Computed values

r2SCAN ΔSCF on r2SCAN+rVV10 geometries run on RuAl(110) (clean surface), C atom (bonded to 3 H and C; one of 2 alike) of intact adsorbed HNEt2, adsorbate coverage of 1.00 per nm² (remark: not checked against measurements) finished: core-level C 1s binding-energy shift (relative to C bonded to 3 H and C in gaseous HNEt2, after adding the adsorbate-free surface's work function) = -0.86 eV, initial-state part of the C 1s shift (relative to C bonded to 3 H and C in gaseous HNEt2, after adding the adsorbate-free surface's work function) = 1.81 eV, final-state (screening) part of the C 1s shift (relative to C bonded to 3 H and C in gaseous HNEt2, after adding the adsorbate-free surface's work function) = -2.67 eV
PBE0-D3(BJ) on r2SCAN+rVV10 geometries run on amorphous organosilicate dielectric (SiCOH) averaging 0.67 methyl groups per silicon atom (simulated as Si27C18O45H54), one H2 molecule, at the bottleneck of one simulation cell, centered 1.9 Å from the nearest atom of the unperturbed glass, shortest guest–host contact H···H 2.34 Å (remark: not checked against measurements; the glass is a bond-switching model) finished: overall permeation barrier along the optimal minimum-energy path (MEP) through the glass, referenced to the isolated gas species = 0.00 eV, activation energy for diffusion, from the most stable site to the top of the easiest path through the glass = 0.13 eV
PBE0-D3(BJ)//ωB97X-D3(BJ) run on the gas-phase dissociation SrCp2 → SrCp + Cp (remark: not checked against measurements) finished: bond strength (BDE, 0 K) = 3.71 eV
optB88-vdW//rev-vdW-DF2 run on RuOF3* → RuF3* + O* on Ru(0001) (remark: this method puts whole depositions too far uphill) finished: energy of reaction with all species adsorbed separately = -0.80 eV
DFT (r2SCAN) run on amorphous 1:3:6 indium-gallium-zinc oxide, O atom (bonded to 2 Ga and 2 Zn at 1.87 to 2.15 Å), defect-free quenched configuration #2 (remark: such values missed their lab check; a learned potential made the glass) finished: ¹⁷O NMR quadrupolar coupling parameter C_Q = -2.50 MHz, asymmetry ηQ of the quadrupole coupling tensor = 0.69
r2SCAN+rVV10 run on Hf0.5Zr0.5O2 (polar orthorhombic Pca2₁) doped with Ca on 3.12% of the cation sublattice and charge-balanced by vacancies on 1.56% of O sites, +3% biaxially strained (111) film, disorder represented by a single Zr16Hf15CaO63 SQS, concerted polarization flip via Pbcm as the oxygens pass between cations from one side of their plane to the other (remark: not checked against measurements) finished: polarization reversal barrier = 162.6 meV per formula unit, energy difference between the reversed and initial states at fixed dopant positions = -2.4 meV per formula unit, half the switched polarization along c = 73.7 μC/cm2, out-of-plane Ps = 41.4 μC/cm2
HSE06-D3(BJ) run on β-Si3N4(0001) surface terminated with 6.0 NH2 and 6.0 NH per nm², band of the rock of CH3 bonded to Si (the highest in wavenumber of 3 such; 2 modes per cell) at the reacting site after the step N-H* + SiMe3Cl → N-SiMe2Cl* + CH4, slab model with a cell area of 1.5 nm² (remark: such values missed their lab check in r2SCAN+rVV10; the product may have lower forms) finished: mean harmonic wavenumber weighted by IR intensity = 850 cm-1
r2SCAN-D4//ωB97X-D3(BJ) run on gas-phase dissociative ionization e⁻ + thiophene → C4H3S (SMILES [c]1ccsc1) + H⁺ + 2 e⁻ (remark: not checked against measurements) finished: Eth (thermochemical, 0 K) = 18.31 eV
r2SCAN + transition-state theory run on an O vacancy holding one H in amorphous In-Ga-Zn oxide (In:Ga:Zn = 4:1:1), mean over sites (remark: a learned potential made the glass; not checked against measurements; in r2SCAN it would probably ionise first at some sites) finished: log10 of the rate in Hz at 100 °C for the lowest-barrier hop that takes H off a metal and into a hydroxyl, charge +1 = -1.3, log10 of the rate in Hz at 250 °C for the lowest-barrier hop that takes H off a metal and into a hydroxyl, charge +1 = 2.8, log10 of the rate in Hz at 400 °C for the lowest-barrier hop that takes H off a metal and into a hydroxyl, charge +1 = 5.1
r2SCAN+rVV10 run on (Mg, Hf)-codoped w-AlN with Mg on 8.33% and Hf on 8.33% of cation sites, film orientation (0001), -3% biaxial strain, Al40Mg4Hf4N48 simulation cell, one quasi-random structure (remark: the same calculation in HSE06 missed its lab check) finished: calculated energy band gap (counting any defect levels) = 3.16 eV
scalar-relativistic MP2 run on two-atom system of uncharged Cl and Ti in free space, lowest-energy spin-unrestricted solution found (remark: unlike r2SCAN's) finished: net number of unpaired electrons at 1 Å = 1, net number of unpaired electrons at 1.1 Å = 3, net number of unpaired electrons at 1.8 Å = 1
r2SCAN molecular dynamics run on adsorbate-free monoclinic HfO2(-111), recoil ejection of O from the surface, PKA: O with 3 O–Hf bonds to the surface, depth from topmost atom: 0.46 Å, E_PKA = 10.77 eV, direction: outward normal, cell: 1.31 nm², temperature: 0 K, one trajectory finished: O rise (t = 56.74 fs) = 3.52 angstrom, O rise (t = 71.35 fs) = 4.04 angstrom
B2GP-PLYP-D3(BJ)//ωB97X-D3(BJ) run on the gas-phase dissociation SiCl2(SMe2) → SiCl2 + Me2S (remark: not checked against measurements) finished: bond strength (BDE, 0 K) = 0.79 eV
ωB97M-V//ωB97X-D3(BJ) run on gas-phase ligand-exchange reaction Pt(CH3)2(CO)2 + BH3 → PtH(CH3)(CO)2 + BH2CH3 (remark: not checked against measurements) finished: singlet TS enthalpy relative to isolated reactants (T = 298 K) = 2.9 kJ mol⁻¹
ωB97M-V//ωB97X-D3(BJ) run on gaseous RuCl2(NH2)⁺, triplet, cation of: amidodichlororuthenium (remark: the singlet is spin-contaminated, so the true gap is probably about twice this) finished: singlet–triplet splitting ΔEST (singlet minus triplet, no ZPE) = 0.30 eV
r2SCAN with semicore states run on non-crystalline Ga2O3, O atom (bonded to 4 Ga at 1.84 to 2.25 Å), defect-free quenched configuration #2 (remark: such values missed their lab check; a learned potential made the glass) finished: ¹⁷O NMR quadrupolar coupling parameter C_Q = 4.40 MHz
r2SCAN with semicore states run on amorphous In-Zn mixed oxide with a molar In-to-Zn ratio of 1:3, In atom (bonded to 6 O at 2.12 to 2.30 Å) (the higher in coupling of 2 such), defect-free quenched configuration #3 (remark: such values missed their lab check, which had only other elements; a learned potential made the glass) finished: C_Q (e²qQ/h) of ¹¹⁵In = 178 MHz
r2SCAN+rVV10 run on (Hf, C)-codoped rock-salt AlN with 8.33% of the cations replaced by Hf and 8.33% of the anions by C, zero pressure, one Al44Hf4C4N44 SQS (remark: not checked against measurements) finished: unit-cell parameter a = 4.114 angstrom
hybrid DFT (HSE06) run on F occupying the oxygen site in a-InGaZnO4, in place of an O atom that was bonded to Ga at 1.84 and 1.88 Å and Zn at 2.03 Å, Fermi level at the bottom of the conduction band, with 1/2 F2 and 1/2 O2 as references (remark: a learned potential made the glass; not checked against measurements; one site in one model) finished: formation energy at charge +1 = -0.46 eV
r2SCAN-D4//ωB97X-D3(BJ) run on dissociation of CCl3I into CCl3 and I in the gas phase (remark: not checked against measurements) finished: bond strength (BDE, 0 K) = 1.41 eV
CCSD(T)//ωB97X-D3(BJ) run on Cl⁻ + Zn(O2CH)⁺ ion-pair channel of gas-phase ZnCl(O2CH) under electron impact (remark: not checked against measurements) finished: Eth (thermochemical, 0 K) = 9.18 eV
transition-state theory on ωB97M(2)//PBE0-D3(BJ) with Lindemann falloff run on the gas-phase reaction SiH3I → SiH2 + HI (remark: the same calculation in ωB97M-V missed its lab check on main-group rates; the saddle lies below the separated products) finished: log10 k(T, p) in s⁻¹ for T = 300 °C, p = 100 Pa, bath gas N2 = -13.9
PBE0-D3(BJ) run on gas-phase reaction Fe(nacnac)2 → Fe(nacnac) + nacnac, nacnac: N,N'-dimethyl-2,4-pentanediiminato (remark: not checked against measurements; a ground state's spin is unsure) finished: bond dissociation energy at 298 K (as an enthalpy) = 445.5 kJ mol⁻¹, reaction entropy change at 298 K, 1 bar = 217 J/(mol K)
ωB97X-D3(BJ) run on gaseous Ge(O)Me2⁻, doublet, anion of: dimethyloxogermanium finished: zero-point energy EZP = 2.008 eV
DFT (LDA) run on rutile TiO2 with 2 Er_Ti and 1 V_O per 8-f.u. cell, stress-free orthorhombic cell (Imm2), most stable ordering examined, axes of the rutile prototype with a ≤ b, constant-strain values for one domain at 0 K (remark: the same calculation in r2SCAN+rVV10 missed its lab check; undoped rutile TiO2 comes out much too soft) finished: mean static relative permittivity = 32.3, εa(0) = 29.4, static relative permittivity along the b axis = 29.4, c-axis static dielectric constant = 38.2
HSE06 on r2SCAN geometries run on amorphous In-Ga oxide (In:Ga = 3:1), O atom (bonded to 2 In and 1 Ga; to 3 In and 1 Ga without the defect; 1.90 Å from the defect) at an O vacancy (charge +2; the missing O was bonded to 2 In and 1 Ga; nearest metals In at 2.5 Å, In at 2.6 Å, Ga at 2.9 Å, Ga at 3.1 Å and In at 3.5 Å) (remark: such values missed their lab check; a learned potential made the glass) finished: ¹⁷O NMR quadrupolar coupling parameter C_Q = 4.18 MHz
DFT (PBEsol) run on non-crystalline OsSi, melted and then quenched (remark: not fully relaxed; a learned potential made the glass) finished: smallest distance between two osmium atoms = 2.37 angstrom, minimum Os–Si interatomic distance = 2.27 angstrom, smallest distance between two silicon atoms = 2.35 angstrom
DFT (r2SCAN) run on Si, C interstitial next to substitutional C, charge 0, D2d symmetry, atom: the other of the defect's two C, with 1 C and 2 Si as neighbours (remark: the ground state's spin is unsure) finished: highest single-atom vibrational wavenumber with all other atoms frozen = 870 cm-1, Einstein wavenumber along the intermediate principal axis (all other atoms fixed) = 681 cm-1, Einstein wavenumber along the softest principal axis (all other atoms fixed) = 354 cm-1
ωB97M-V without VV10//ωB97X-D3(BJ) run on gaseous CaCl2, name: calcium dichloride (remark: not checked against measurements) finished: mean static electronic polarizability ⟨α⟩ = 8.38 Å3
B2GP-PLYP-D3(BJ)//ωB97X-D3(BJ) run on gas-phase dissociative ionization e⁻ + Mo(NtBu)F → MoF + NtBu⁺ (rearranged) + 2 e⁻ (remark: not checked against measurements) finished: Eth (thermochemical, 0 K) = 11.14 eV
r2SCAN-D4//ωB97X-D3(BJ) run on electron-induced dipolar dissociation (DD) of an isolated InI molecule into In⁺ and I⁻ (remark: not checked against measurements) finished: Eth (thermochemical, 0 K) = 6.17 eV
HSE06 (relaxed in HSE06) run on N on O's site in amorphous In2O3, at an O site originally bonded to In at 2.04 Å, In at 2.05 Å, In at 2.10 Å (remark: a learned potential made the glass; not checked against measurements, and a related check on crystals missed; one site in one model; may include the glass's own relaxation) finished: donor ionization energy (0/1+) = -0.17 eV, charge-state transition level (1−/0) under the CBM = 0.41 eV, charge-state transition level (1−/1+) referenced to the VBM = 2.10 eV, charge-state transition level (0/1+) referenced to the VBM = 2.39 eV, acceptor ionization energy (1−/0) = 1.81 eV